With r2SCAN+D3(BJ), we obtain for HfTi2Te6 (space group P-31m) (-1% biaxial strain in the (0001) plane) a density of states N(E) averaged over approximately E<sub>F</sub> ± 0.2 eV of 0.397 states/eV per atom, a strain energy of 1.892 meV per atom and a ⟨σ<sub>∥</sub>⟩ (tension positive) of -0.993 GPa.
With HSE06, we obtain for delta-Pd<sub>2</sub>Al<sub>3</sub> (biaxially strained by +2% in the (11-20) plane) a density of states N(E) averaged over approximately E<sub>F</sub> ± 0.2 eV of 0.214 states/eV per atom and a ⟨σ<sub>∥</sub>⟩ (tension positive) of 4.732 GPa.
Calculations on La<sub>2</sub>Ge<sub>2</sub>S (space group R-3m, #166) with r2SCAN yield a density of states N(E) averaged over approximately E<sub>F</sub> ± 0.2 eV of 0.334 states/eV per atom.
With PBEsol, we obtain for Mn<sub>2</sub>B<sub>2</sub>Si (space group Cmmm, #65) (biaxially strained by -0.8% in the (001) plane) a density of states N(E) averaged over approximately E<sub>F</sub> ± 0.2 eV of 0.529 states/eV per atom, a strain energy of 2.214 meV per atom and a ⟨σ<sub>∥</sub>⟩ (tension positive) of -5.374 GPa.
With LDA, we obtain for Au<sub>2</sub>Ag (space group Immm, #71) a density of states N(E) averaged over approximately E<sub>F</sub> ± 0.2 eV of 0.270 states/eV per atom and a mean magnitude of the group velocity on the Fermi surface of 11.70 10⁵ m/s.
With r2SCAN, we obtain for W<sub>2</sub>N (space group P6<sub>3</sub>/mmc, #194) a density of states N(E) averaged over approximately E<sub>F</sub> ± 0.2 eV of 0.575 states/eV per atom.
Calculations on In<sub>2</sub>Au<sub>4</sub>PBi (space group I4/mmm, #139) with MVS (remark: doubtful) yield a density of states N(E) averaged over approximately E<sub>F</sub> ± 0.2 eV of 0.444 states/eV per atom.
With r2SCAN, we obtain for ZrCuAg (space group P4/nmm, #129) a density of states N(E) averaged over approximately E<sub>F</sub> ± 0.2 eV of 0.484 states/eV per atom, a direction-averaged ω<sub>p</sub> of 3.993 eV, an ab-plane unscreened plasma frequency of 4.087 eV, a c-axis unscreened plasma energy of 3.797 eV, a direction-averaged ρλ of 15.21 10⁻¹⁶ Ω m² and a ρ<sub>0λ</sub> within the basal plane of 14.68 10⁻¹⁶ Ω m².
With PBEsol, we obtain for AgSeF<sub>6</sub> (space group Fm-3m, #225) (lattice parameters set to AgTeF<sub>6</sub> values) a density of states N(E) averaged over approximately E<sub>F</sub> ± 0.2 eV of 0.194 states/eV per atom.
Calculations on LiAu2ZnAl (space group P3m1) (on the lattice of MgAu2ZnAl) with LDA yield a density of states N(E) averaged over approximately E<sub>F</sub> ± 0.2 eV of 0.341 states/eV per atom.
With BEEF-vdW, we obtain for CoPtSi4 (space group P4/mmm) a density of states N(E) averaged over approximately E<sub>F</sub> ± 0.2 eV of 0.222 states/eV per atom, a Voigt–Reuss–Hill shear modulus of 46.92 GPa, a Hill Young's modulus E<sub>H</sub> of 128.0 GPa, an elastic modulus C<sub>11</sub> of 233.4 GPa, an elastic modulus C<sub>12</sub> of 88.38 GPa and an elastic modulus C<sub>13</sub> of 139.3 GPa.
Calculations on BaNaMg<sub>2</sub>In<sub>2</sub> (space group P-3m1, #164) with r2SCAN yield a density of states N(E) averaged over approximately E<sub>F</sub> ± 0.2 eV of 0.593 states/eV per atom, a direction-averaged ω<sub>p</sub> of 3.619 eV, an ab-plane unscreened plasma frequency of 4.022 eV, a c-axis unscreened plasma energy of 2.636 eV, a direction-averaged ρλ of 20.32 10⁻¹⁶ Ω m² and a ρ<sub>0λ</sub> within the basal plane of 16.83 10⁻¹⁶ Ω m².
Calculations on ordered PbGe<sub>0.25</sub>Sn<sub>0.75</sub> (space group Amm2, #38) (biaxially strained by -2.4% in the (010) plane) with TASK yield a density of states N(E) averaged over approximately E<sub>F</sub> ± 0.2 eV of 0.128 states/eV per atom.
With MS-PBEl, we obtain for LaMgNi2Ga2 (space group P-3m1) (at 9 GPa) a density of states N(E) averaged over approximately E<sub>F</sub> ± 0.2 eV of 0.559 states/eV per atom.
Calculations on Nb2VMn3 (space group P4/mmm) (+3% biaxial strain in the (110) plane, other dimensions held) with PBEsol yield a density of states N(E) averaged over approximately E<sub>F</sub> ± 0.2 eV of 0.407 states/eV per atom, a strain energy of 37.66 meV per atom and a ⟨σ<sub>∥</sub>⟩ (tension positive) of 14.30 GPa.
With r2SCAN, we obtain for TiPdNiAl (space group F-43m, #216) a density of states N(E) averaged over approximately E<sub>F</sub> ± 0.2 eV of 0.811 states/eV per atom and a mean magnitude of the group velocity on the Fermi surface of 3.295 10⁵ m/s.
With PBEsol+SOC, we obtain for L12 Pt<sub>3</sub>Sn (space group Pm-3m, #221) (biaxially strained by +1% in the (001) plane) a density of states N(E) averaged over approximately E<sub>F</sub> ± 0.2 eV of 0.330 states/eV per atom and a mean magnitude of the group velocity on the Fermi surface of 2.497 10⁵ m/s.
Calculations on Nb2Pd3 (space group Immm) (+3% uniaxial strain along [010]) with HSE06 yield a density of states N(E) averaged over approximately E<sub>F</sub> ± 0.2 eV of 0.575 states/eV per atom, a strain energy of 6.788 meV per atom and a σ<sub>uniaxial</sub> (tensile > 0) of 4.941 GPa.
With r2SCAN+D3(BJ)-ATM+SOC, we obtain for NbWMo<sub>4</sub> (space group Cmm2, #35) a density of states N(E) averaged over approximately E<sub>F</sub> ± 0.2 eV of 0.469 states/eV per atom.
With HSE03, we obtain for Hf3Se2Te4 (space group P-3m1) a density of states N(E) averaged over approximately E<sub>F</sub> ± 0.2 eV of 0.183 states/eV per atom.
Calculations on CaMgZn<sub>2</sub>Al<sub>2</sub> (space group P-3m1, #164) (lattice parameters set to BaMgZn<sub>2</sub>Al<sub>2</sub> values) with HSE06 yield a density of states N(E) averaged over approximately E<sub>F</sub> ± 0.2 eV of 0.371 states/eV per atom.
Calculations on In<sub>2</sub>N (space group R-3m, #166) (lattice parameters set to Sc<sub>2</sub>N values) with r2SCAN+rVV10 yield a density of states N(E) averaged over approximately E<sub>F</sub> ± 0.2 eV of 0.254 states/eV per atom.
Calculations on beta-Nb<sub>2</sub>N with WC yield a density of states N(E) averaged over approximately E<sub>F</sub> ± 0.2 eV of 0.399 states/eV per atom.
With HISS, we obtain for FeIr7 (space group Fm-3m) (remark: not the ground state; doubtful) a density of states N(E) averaged over approximately E<sub>F</sub> ± 0.2 eV of 0.554 states/eV per atom.